Calculated properties

With GGA-PBEsol, we obtain for a neutral Cl interstitial in tetragonal CsAuCl3 perovskite [I4/mmm] (30-atom cell) (remark: doubtful) a computed largest energy gap near the Fermi level of 0.914 eV.

With r2SCAN+D3(BJ), we obtain for a neutral selenium-site vacancy (site 3 of 8) in Hf$_4$TiS$_2$Se$_8$ [P3m1] (45-atom cell) a density of states N(E) averaged over approximately E$_F$ ± 0.4 eV of 0.212 states/eV per atom.